Computed values

Task: estimate the MS1 result for neutral antisite Li on the Se sublattice (3-fold site) in monoclinic ThLi2Cs2Se4 [No. 12] (simulation box of 27 atoms).
Answer: net magnetic moment of the simulation cell (spin only) 1.003 μ_B and largest single-site spin moment (m_max) 0.245 μ_B